First-principles data

When tetragonal iridium(IV) oxide (P42/mnm) is calculated with r2SCAN, the c33 is 667.9 GPa, the c44 is 116.4 GPa and the νH is 0.340.
We ran PBEsol on Nb4MoGe3 (I4/mcm) and found that its c33 is 357.0 GPa, its c44 is 89.99 GPa, its νH is 0.275, its vL (polycrystal) is 6.264 km s⁻¹, its polycrystalline shear wave velocity is 3.491 km s⁻¹ and its θD from the mean sound velocity is 459.5 K.
When rhombohedral Ta5Mo2 intermetallic (R-3m) is calculated with PBEsol, the c33 is 363.1 GPa, the c44 is 79.77 GPa and the νH is 0.352.
When tetragonal Ti2Ni2CuAl5 intermetallic (P4/mbm) is calculated with PBEsol, the c33 is 219.0 GPa, the c44 is 93.19 GPa, the νH is 0.280, the vL (polycrystal) is 6.864 km s⁻¹, the polycrystalline shear wave velocity is 3.795 km s⁻¹ and the θD from the mean sound velocity is 521.3 K.
When tetragonal WCoNi2 intermetallic (I4/mmm) is calculated with r2SCAN, the c33 is 407.9 GPa, the c44 is 160.8 GPa, the νH is 0.313, the vL (polycrystal) is 5.838 km s⁻¹, the polycrystalline shear wave velocity is 3.044 km s⁻¹ and the θD from the mean sound velocity is 449.6 K.
We ran r2SCAN on Pd2AuZn (P4/mmm) and found that its c33 is 182.9 GPa, its c44 is 81.31 GPa, its νH is 0.384, its vL (polycrystal) is 4.085 km s⁻¹, its polycrystalline shear wave velocity is 1.775 km s⁻¹ and its θD from the mean sound velocity is 240.7 K.
We ran HSE06 on tetragonal titanium platinum germanide (Ti2PtGe2) (P4/mbm) and found that its c33 is 207.7 GPa, its c44 is 100.5 GPa, its highest Gamma-point phonon wavenumber of the calculated cell is 321.9 cm^-1, its νH is 0.294, its vL (polycrystal) is 5.452 km s⁻¹ and its polycrystalline shear wave velocity is 2.946 km s⁻¹.
When Y6RuSb2 (P-62m) is calculated with PBEsol, the c33 is 98.49 GPa, the c44 is 48.87 GPa, the νH is 0.269, the vL (polycrystal) is 4.359 km s⁻¹, the polycrystalline shear wave velocity is 2.450 km s⁻¹ and the θD from the mean sound velocity is 273.4 K.
When trigonal hafnium tantalum carbide (HfTa3C2) (P-3m1) is calculated with PBEsol, the c33 is 454.5 GPa, the c44 is 63.88 GPa and the νH is 0.303.
We ran PBEsol on hexagonal Y3Ir2RhZn3 intermetallic (P-62m) and found that its c33 is 150.9 GPa, its c44 is 57.42 GPa and its νH is 0.351.
We ran PBEsol on RuIr2NiAl4 (P4mm) and found that its c33 is 382.1 GPa, its c44 is 129.6 GPa, its νH is 0.263, its vL (polycrystal) is 6.067 km s⁻¹, its polycrystalline shear wave velocity is 3.441 km s⁻¹ and its θD from the mean sound velocity is 485.5 K.
In the lab, CaRuO3 (Pnma) shows a Debye temperature of 370 K (calorimetric, from low-temperature T^3 term, 3 to 10 K). We ran PBEsol on hexagonal calcium ruthenium trioxide (P6322) and found that its c33 is 380.7 GPa, its c44 is 55.07 GPa, its νH is 0.298, its vL (polycrystal) is 6.300 km s⁻¹, its polycrystalline shear wave velocity is 3.377 km s⁻¹ and its θD from the mean sound velocity is 476.4 K.
We ran r2SCAN on tetragonal ordered Hf0.5Zr0.5IrSb (P-42m) and found that its c33 is 245.5 GPa, its c44 is 65.69 GPa, its formation energy referenced to the P-42m phases of HfIrSb and ZrIrSb is -6.801 meV/atom, its νH is 0.303, its vL (polycrystal) is 4.602 km s⁻¹ and its polycrystalline shear wave velocity is 2.446 km s⁻¹.
When Sc4AsSe4 (I4/m) is calculated with r2SCAN, the c33 is 163.4 GPa, the c44 is 37.17 GPa, the νH is 0.219, the vL (polycrystal) is 5.236 km s⁻¹, the polycrystalline shear wave velocity is 3.141 km s⁻¹ and the θD from the mean sound velocity is 366.7 K.
We ran PBEsol on tetragonal Ge3Si2C (I-4m2) and found that its c33 is 171.2 GPa, its c44 is 77.27 GPa, its νH is 0.233, its empirical-model Hv is 9.626 GPa, its vL (polycrystal) is 6.435 km s⁻¹ and its polycrystalline shear wave velocity is 3.797 km s⁻¹.
When ScCoFeGe2 (I-4m2) is calculated with PBEsol, the c33 is 250.2 GPa, the c44 is 65.67 GPa, the νH is 0.307, the vL (polycrystal) is 5.866 km s⁻¹, the polycrystalline shear wave velocity is 3.095 km s⁻¹ and the θD from the mean sound velocity is 422.8 K.